Relaxed structures from a DFT study of the aqueous cleavage of the In-N bond of InCl2(H2O)-NHIn(OH)2(H2O) (a cluster model of InN) by H3PO4; 3 further explicit waters

They can include metastable forms and fragments. Learned potentials proposed many of the starting structures.

The reactants' complex (2 Cl, 16 H, 2 In, 1 N, 11 O and 1 P atoms, singlet), relaxed in B3LYP-D4 in a continuum of water:
33
pbc="F F F"
O -0.021 2.162 -0.339
In 0.79 0.845 -1.766
O 1.379 1.522 -3.607
O 2.904 1.491 -1.019
N 1.081 -1.073 -0.834
In 1.073 -1.238 1.351
O -1.034 -2.026 1.024
Cl 3.428 -0.348 1.54
Cl 0.827 -1.862 3.721
O -2.561 0.772 2.052
P -3.148 0.842 0.558
O -2.542 -0.317 -0.229
O -2.604 2.204 -0.062
O -4.632 0.914 0.654
O 1.833 -3.423 0.96
O -1.272 0.183 -2.434
O 0.17 0.795 1.801
H 0.42 3.025 -0.336
H 0.673 1.355 -4.251
H 3.182 0.982 -0.224
H 3.602 1.347 -1.678
H 1.979 -1.445 -1.157
H -1.637 -1.369 0.543
H -1.489 -2.248 1.852
H -1.571 0.725 2.073
H 0.372 -1.717 -1.197
H -1.598 2.226 -0.211
H 2.033 -3.926 1.768
H 1.175 -3.958 0.483
H -1.749 0.869 -2.929
H -1.829 -0.009 -1.609
H 0.615 1.276 2.518
H 0.151 1.422 0.983

The products' complex (2 Cl, 16 H, 2 In, 1 N, 11 O and 1 P atoms, singlet), relaxed in B3LYP-D4 in a continuum of water:
33
pbc="F F F"
O 1.723 -1.815 0.626
In 2.537 -0.134 -0.348
O 4.569 -0.253 -0.574
O 2.437 1.825 -1.497
N 1.625 1.141 1.229
In -2.205 -0.726 1.137
O -1.611 -2.006 -0.629
Cl -3.211 -2.54 2.464
Cl -4.368 0.01 0.081
O -0.894 -0.02 -2.155
P -1.095 1.254 -1.324
O -0.097 2.347 -1.611
O -2.536 1.877 -1.694
O -1.142 0.885 0.183
O -2.387 0.758 2.877
O 1.552 -0.901 -2.213
O -0.261 -1.243 2.069
H 1.536 -2.527 -0.004
H 4.881 -1.11 -0.245
H 2.798 1.746 -2.395
H 1.455 2.064 -1.605
H 1.992 2.096 1.234
H -2.333 -2.539 -1.001
H -1.343 -1.341 -1.342
H 0.531 -1.515 1.443
H 1.752 0.749 2.165
H -3.272 1.366 -1.287
H -2.22 1.673 2.592
H -3.248 0.779 3.328
H 1.98 -0.557 -3.014
H 0.594 -0.566 -2.245
H 0.612 1.181 1.036
H -0.351 -1.955 2.721

An intermediate (2 Cl, 16 H, 2 In, 1 N, 11 O and 1 P atoms, singlet), relaxed in B3LYP-D4 in a continuum of water:
33
pbc="F F F"
O -2.063 -2.194 -1.24
In -0.596 -0.625 -1.992
O -1.793 0.719 -0.742
O -1.355 -0.843 -3.871
N 1.016 -1.419 -0.84
In 1.533 -0.386 1.059
O 1.683 0.8 2.99
Cl 3.98 -0.234 0.65
Cl 1.603 -2.531 2.406
O 1.255 4.113 -0.015
P 0.469 2.859 0.644
O -0.916 2.945 0.029
O 1.212 1.587 0.143
O 0.543 2.965 2.152
O -0.73 -0.358 1.604
O 0.78 1.137 -2.413
O -1.391 -2.997 1.257
H -1.819 -2.565 -0.352
H -2.742 0.761 -0.938
H -0.849 -0.295 -4.49
H -1.453 1.676 -0.494
H 1.856 -1.426 -1.427
H 1.233 1.688 2.784
H 1.172 0.399 3.712
H 2.154 4.229 0.336
H 0.821 -2.401 -0.626
H -0.495 -3.278 1.529
H -1.246 0.086 0.896
H -1.084 -1.279 1.607
H 0.334 1.892 -2.831
H 1.041 1.438 -1.491
H -2.01 -3.51 1.801
H -2.143 -2.954 -1.839

An intermediate (2 Cl, 16 H, 2 In, 1 N, 11 O and 1 P atoms, singlet), relaxed in B3LYP-D4 in a continuum of water:
33
pbc="F F F"
O 1.426 -3.69 1.004
In -0.529 -2.574 1.552
O -1.066 -4.216 2.63
O -2.152 -1.217 2.304
N -0.704 -1.887 -0.462
In 0.626 -0.256 -1.196
O 2.008 1.489 -1.734
Cl 2.725 -1.611 -1.013
Cl 0.012 -0.475 -3.578
O -1.552 1.26 1.851
P -0.573 1.548 0.745
O -0.248 3.105 0.828
O -1.052 1.206 -0.687
O 0.758 0.737 0.856
O -1.454 2.956 -2.7
O 0.863 -1.193 2.545
O 0.782 3.858 -1.523
H 1.274 -4.553 0.583
H -1.938 -4.072 3.028
H -1.932 -0.236 2.151
H -2.322 -1.317 3.255
H -0.579 -2.691 -1.085
H 2.389 1.416 -2.623
H 1.596 2.397 -1.688
H 1.942 -3.162 0.352
H 1.173 4.713 -1.757
H -1.393 2.285 -1.972
H 0.897 -0.368 1.947
H -0.017 3.721 -2.1
H -1.664 -1.565 -0.617
H 1.771 -1.533 2.605
H -1.258 2.457 -3.509
H 0.193 3.467 0.009

An intermediate (2 Cl, 16 H, 2 In, 1 N, 11 O and 1 P atoms, singlet), relaxed in B3LYP-D4 in a continuum of water:
33
pbc="F F F"
O 2.319 -1.456 -0.752
In -1.146 -1.114 -0.638
O -2.488 -1.481 -2.449
O -2.449 0.694 -0.446
N -0.139 -0.731 1.249
In 1.999 -0.195 1.127
O 1.731 1.116 3.003
Cl 4.302 0.693 0.847
Cl 2.652 -2.174 2.546
O 1.117 4.033 -0.497
P 0.441 2.805 0.327
O -0.984 2.783 -0.186
O 1.23 1.533 -0.092
O 0.596 3.08 1.811
O 0.1 -2.671 -1.318
O -2.826 -2.319 0.338
O 0.04 0.234 -2.004
H 2.528 -0.917 -1.532
H -2 -1.83 -3.215
H -1.868 1.528 -0.312
H -3.045 0.648 0.319
H -0.234 -1.554 1.85
H 2.582 1.382 3.386
H 1.304 1.963 2.633
H 2.041 4.195 -0.243
H -0.624 0.027 1.739
H -0.527 0.833 -2.516
H -0.01 -3.464 -0.771
H 1.491 -2.001 -1.004
H -3.191 -3.021 -0.228
H -2.565 -2.757 1.166
H 0.563 0.82 -1.37
H -2.943 -0.683 -2.767
